Task: estimate the r2SCAN+rVV10 result for Cu3Ge(100) deposited on HfSe3(001).
Answer: shortest distance across the interface 2.45 Å and interfacial dipole shift -0.0330 eV

Task: estimate the r2SCAN+rVV10 result for Pd2Si(0001) deposited on XeF4(100).
Answer: shortest distance across the interface 1.63 Å

Q: What does r2SCAN+rVV10 give for NbTe4(110) deposited on Nb2O5(001)?
A: The shortest distance across the interface is 2.95 Å and the interfacial dipole shift is -1.18 eV.

Task: estimate the r2SCAN+rVV10 result for PtCoO2(11-20) deposited on Y2SiO5(10-1).
Answer: shortest distance across the interface 1.96 Å and interfacial dipole shift 0.0390 eV

Q: What does r2SCAN+rVV10 give for Pm-3m TaIr3(100) on Fm-3m LaP(100)?
A: The shortest distance across the interface is 2.45 Å and the interfacial dipole shift is 1.45 eV.

Q: What does r2SCAN+rVV10 give for NiGe(101) deposited on InSe(0001) [P63/mmc]?
A: The shortest distance across the interface is 2.36 Å and the interfacial dipole shift is -0.131 eV.

Task: estimate the r2SCAN+rVV10 result for FeCo(110) deposited on rhombohedral BaTiO3(11-20).
Answer: shortest distance across the interface 2.06 Å and interfacial dipole shift 1.42 eV

Task: estimate the r2SCAN+rVV10 result for Cu(100) deposited on SrTiO3(100), lattice match 2.
Answer: shortest distance across the interface 2.01 Å and interfacial dipole shift 0.511 eV

Task: estimate the r2SCAN+rVV10 result for MoC(10-10) deposited on Zn2SnO4(010) [spinel (110)].
Answer: shortest distance across the interface 1.37 Å and interfacial dipole shift 0.876 eV

Task: estimate the r2SCAN+rVV10 result for Im-3m V(100) on P63mc AlN(10-10).
Answer: shortest distance across the interface 2.04 Å and interfacial dipole shift 0.824 eV

Q: What does r2SCAN+rVV10 give for I41/amd Sn(101) on P-62m TaN(11-20)?
A: The shortest distance across the interface is 2.18 Å.

Task: estimate the r2SCAN+rVV10 result for PdSi(011) deposited on SrGa2Te4(010).
Answer: shortest distance across the interface 2.62 Å and interfacial dipole shift 1.56 eV

Task: estimate the r2SCAN+rVV10 result for Y3Ge4(001) deposited on CaMg2As2(0001).
Answer: shortest distance across the interface 2.66 Å and interfacial dipole shift -0.0493 eV

Task: estimate the r2SCAN+rVV10 result for Zr(10-11) deposited on Ba3V2O8(01-12), lattice match 3.
Answer: shortest distance across the interface 2.08 Å and interfacial dipole shift 1.85 eV

Q: What does r2SCAN+rVV10 give for Zr5Ge3(10-10) deposited on CaGeN2(001)?
A: The shortest distance across the interface is 2.02 Å and the interfacial dipole shift is 0.391 eV.

Q: What does r2SCAN+rVV10 give for Ag(110) deposited on CuGaSe2(110)?
A: The shortest distance across the interface is 2.57 Å and the interfacial dipole shift is -0.642 eV.

Q: What does r2SCAN+rVV10 give for TaC(100) deposited on AgI(100), lattice match 2?
A: The shortest distance across the interface is 2.23 Å and the interfacial dipole shift is -0.804 eV.

Task: estimate the r2SCAN+rVV10 result for W5Si3(100) deposited on ThSiO4(110).
Answer: shortest distance across the interface 2.07 Å and interfacial dipole shift 0.463 eV

Task: estimate the r2SCAN+rVV10 result for ThTe(110) deposited on K2SO4(001).
Answer: shortest distance across the interface 2.57 Å and interfacial dipole shift 3.08 eV

Q: What does r2SCAN+rVV10 give for P-6m2 MoC(10-11) on Fm-3m Mg2Ge(111)?
A: The shortest distance across the interface is 2.21 Å and the interfacial dipole shift is 1.09 eV.

Task: estimate the r2SCAN+rVV10 result for NiSi2(111) deposited on Cu2O(111).
Answer: shortest distance across the interface 1.65 Å and interfacial dipole shift 0.231 eV

Q: What does r2SCAN+rVV10 give for Tm(10-10) deposited on PrNbO4(010)?
A: The shortest distance across the interface is 2.12 Å and the interfacial dipole shift is 0.453 eV.

Q: What does r2SCAN+rVV10 give for ScS(100) deposited on monoclinic BiVO4(010)?
A: The shortest distance across the interface is 2.05 Å and the interfacial dipole shift is -2.16 eV.

Q: What does r2SCAN+rVV10 give for Al(110) deposited on Au2O3(110)?
A: The shortest distance across the interface is 1.77 Å and the interfacial dipole shift is -1.64 eV.